Calculated properties

At the rev-vdW-DF2 level, CH2NC adsorbed on Si-terminated CoSi2(111) shows a minimum bond length from adsorbed-species carbon to surface silicon of 1.88 Å, a minimum bond length from adsorbed-species carbon to surface cobalt of 1.95 Å, a longest intra-adsorbate C-N bond length of 1.45 Å and a d_C–H of the adsorbed species of 1.10 Å.

According to rev-vdW-DF2, cyclo[CH(SiI3)CHCHCHCH] adsorbed on Si-terminated C49-TiSi2(021) (axes a < c < b) has a minimum bond length from adsorbed-species carbon to surface silicon of 1.99 Å, a longest intra-adsorbate I-Si bond length of 2.47 Å, a d_Si–C of the adsorbed species of 1.90 Å and a maximum C–C bond distance in the adsorbate of 1.55 Å.

According to rev-vdW-DF2, CpH adsorbed on bare NiSi(010), in the setting Pnma, whose b is the shortest axis (adsorbed without dissociation, 0.89/nm²) (remark: the thin slab distorts; the surface is metastable, as it has a lower form) has a min. d(C–Si), adsorbate C to surface Si of 1.92 Å.

According to rev-vdW-DF2, CH3C(O)CHCCH2 adsorbed on Si-terminated NiSi2(111) has a minimum bond length from adsorbed-species carbon to surface silicon of 1.88 Å, a minimum bond length from adsorbed-species carbon to surface nickel of 2.13 Å, a minimum bond length from adsorbed-species oxygen to surface silicon of 1.69 Å, a maximum C–C bond distance in the adsorbate of 1.54 Å and a d_C–O of the adsorbed species of 1.38 Å.